Within r2SCAN meta-GGA, a neutral Si-on-Pt antisite (5-fold site) in Sc2Pt3CuSi4 (space group P-4m2) (40-atom cell) is found to have a near-Fermi-level density of states (DOS, window half-width ≈ 0.4 eV) of 0.362 states/eV per atom.

Within HSE06 hybrid DFT, the (100) face of AsGa₃NP (space group No. 44) (5.5 Å slab) is found to have a computed band gap of 0.6 eV.